Simulation summary

At the rVV10 level, trigonal W2MoS5Te [P3m1] (remark: doubtful: the gap is so narrow that the bands may be inverted) shows a direction-averaged hole mass m_h (harmonic mean) of 1.003 mₑ.
At the DFT (LDA) level, Cr6O [P-31m] shows a density of states within about 0.2 eV of the Fermi energy of 1.060 states/eV per atom.